Simulation summary

Calculations on an O atom (bonded to 1 In, 1 Ga and 1 Zn; 2.48 Å from the defect) at an O vacancy holding one H (charge -1; as H on metal; the missing O was bonded to 3 In and 1 Ga; nearest metals In at 1.8 Å, Ga at 1.9 Å, In at 2.4 Å, In at 2.8 Å and In at 3.4 Å) in amorphous In-Ga-Zn oxide (In:Ga:Zn = 10:1:1) with r2SCAN (remark: not checked against measurements; a learned potential made the glass; it may ionize in a larger cell; metals trap two of the electrons, and in HSE06 such forms are almost never as stable as charge +1; without the cell's charged background, about 0.2 eV higher per unit of positive charge; with the core hole its sign may differ) yield an initial-state O 1s core-level shift (CLS) from the mean O binding energy in the defect-free film of -0.11 eV and a defect-induced initial-state shift in the O 1s binding energy of the same atom of -0.27 eV.
Calculations on interstitial W in rhombohedral Sb2Te3 (R-3m) with r2SCAN+rVV10 (remark: the spin is unsure; a lower state may be missing) yield a number of unpaired electrons (q = 0) of 0.0.
Calculations on the Σ5 (210)[001] symmetric tilt grain boundary in L12 Al3Sc (pulled along its normal at 0 K with the lateral lattice held, 56-site bicrystal 4.1 Å across at its narrowest with boundaries 13 Å apart) with RPBE (remark: not checked against measurements) yield a change in ideal tensile strength relative to the perfect crystal pulled the same way in its primitive cell of -21.3 %.
Calculations on the band of the Si-B stretch of BH bonded to B and Si (mixed with the motion of the slab's own bonds; one mode per cell) at the reacting site after the step Si-H* + B2H6 → Si-B2H5* + H2 on Si(100)-(2×1):H with one H bonded to each Si of every dimer (1.2 nm² cell) with PBEsol (remark: the product may have lower forms) yield a harmonic frequency ω of 587 1/cm.
Calculations on the gas-phase dissociative ionization e⁻ + Zr(NMe2)3 → Zr(NMe2)2 + NMe2⁺ (rearranged) + 2 e⁻ with B2GP-PLYP-D3(BJ)//ωB97X-D3(BJ) (remark: not checked against measurements; a ground state's spin is unsure) yield a minimum energy thermochemically required for the reaction at 0 K of 9.74 eV.
Calculations on the aqueous equilibrium [Mn(C2O4)(H2O)4] + C2O4²⁻ ⇌ [Mn(C2O4)2(H2O)2]²⁻ + 2 H2O (ligand, in any protonation state: oxalate) with r2SCAN-D4/SMD//B3LYP-D4 with no outer waters (remark: the same calculation in ωB97M-V/SMD missed its lab check; the method's mean absolute error on like measurements is 10.1 log units) yield a log10 of the stability constant at 25 °C of 8.6.
Calculations on the 14 O atoms (those within 4 Å of the defect) at an O vacancy holding one H (charge -1; as H on metal; the missing O was bonded to 2 Ga and 1 Zn; nearest metals Ga at 1.6 Å, Zn at 1.8 Å, Ga at 3.1 Å, Zn at 3.4 Å and Ga at 3.5 Å) in a-Ga-Zn-O (cation ratio Ga:Zn = 2:1) with r2SCAN (remark: not checked against measurements; a learned potential made the glass; metals trap two of the electrons; without the cell's charged background, about 0.2 eV higher per unit of positive charge) yield a mean O 1s binding energy shift in the initial-state approximation, relative to the same atoms without the defect of -0.09 eV.
Calculations on a parallel bilayer of CdI2-type ZnBr2 on PtSe2 in AbC CaB stacking (sites lettered from the bottom, anions in capitals, strained to a common lattice) with rev-vdW-DF2 (remark: not checked against measurements) yield an electrostatic potential difference (vacuum above minus vacuum below) of 105.7 mV.
With r2SCAN on HSE06 geometries, we obtain for a substitutional Hg atom (Hg_C) in carbon (Fd-3m, no. 227) (charge 0, spin 1, about C2v symmetry, nucleus: C with 4 C at 1.49 to 1.57 Å, 1.49 Å from the atom with the most spin, mean of 4 alike) a spin-up minus spin-down electron count in the atom's Voronoi cell of -0.002 electrons.
Calculations on Cl migration by the interstitial mechanism in Nb4N3 (I4/mmm) (on the way Cl takes a site of N and pushes that atom out, in the fastest direction, along [001], under 1 bar each of HCl and H2, as if the solution stayed dilute and no compound formed) with PBEsol + harmonic transition-state theory on rescaled r2SCAN geometries and vibrations (remark: not checked against measurements; the small cell strains the saddle, raising its energy; a lower path may have been missed) yield a log₁₀ of the permeability Φ (atoms m⁻¹ s⁻¹) at 100 °C of -82.1, a log₁₀ of the permeability Φ (atoms m⁻¹ s⁻¹) at 400 °C of -37.8 and a log₁₀ of the permeability Φ (atoms m⁻¹ s⁻¹) at 800 °C of -17.2.
With PBEsol, we obtain for monoclinic (P21/c) HfO2 with Al on 6.25% of the cation sites and Mo on 3.12% of the cation sites (stress-free, one quasi-random Hf29Al2MoO64 cell) (remark: not checked against measurements) a smallest pseudocubic lattice constant of 5.073 Å, an intermediate pseudocubic lattice constant of 5.130 Å and a long-axis lattice parameter of the pseudocubic cell of 5.278 Å.
Calculations on vacancy-mediated Fe diffusion in ruthenium monosilicide (Pm-3m, no. 221) (on Ru's site, paired with a vacancy of Ru) with optB86b-vdW on r2SCAN geometries (remark: the same calculation in r2SCAN missed its lab check; an upper bound) yield an extrinsic diffusion activation energy (fixed vacancy concentration) of 3.58 eV.
Calculations on one impact of a neutral 35 eV Ar atom on bare (0001) surface of β-Si3N4 in a reconstructed form (incident along the normal, aimed at a point 0.1 Å from the highest atom, which is N, on a line that passes 0.10 Å from N at the top and 1.47 Å from Si 0.6 Å below the top, slab at 0 K) with r2SCAN molecular dynamics (remark: not checked against measurements; the slab is thin for this impact; one trajectory, not a mean) yield an exit energy of the reflected Ar of 2.07 eV, an E_f/E_i of the scattered Ar of 5.9 %, a θ_f (scattered Ar, from normal) of 24 degrees and an angle between the incident and final velocities of the scattered Ar of 156 degrees.
Calculations on an O atom (bonded to 2 Ga at 1.80 Å) in amorphous In-Ga oxide (In:Ga = 1:5) (defect-free, quenched sample 8) with r2SCAN with semicore states (remark: such values missed their lab check; a learned potential made the glass) yield a nuclear quadrupole coupling constant C_Q of ¹⁷O of -6.25 MHz.
With HSE06 ΔSCF on r2SCAN+rVV10 geometries, we obtain for a Hf atom (bonded to 4 O, and to 2 O of the surface) of intact adsorbed Hf(OMe)4 on hydroxylated monoclinic ZrO2(-111), with 4.5 bridging OH per nm² (coverage 0.75 per nm²) (remark: not checked against measurements; a bond of the surface opens; less sure for a transition metal in a compound) a Hf 4f7/2 CLS vs. Hf bonded to 4 O in the free Hf(OMe)4 molecule of -0.62 eV.
Calculations on Al migration along the hcp Ru (20-21)[1-210] symmetric tilt GB with RPBE (remark: the same calculation in r2SCAN missed its lab check) yield an activation energy for diffusion along [1-210] (including any defect formation energy) of 2.82 eV, an activation energy for diffusion along [10-1-4] (including any defect formation energy) of 4.17 eV, an activation energy in the easiest direction minus the bulk value of -1.62 eV and a segregation-corrected activation energy difference, Q_gb + E_seg − Q_bulk (easiest direction) of -2.19 eV.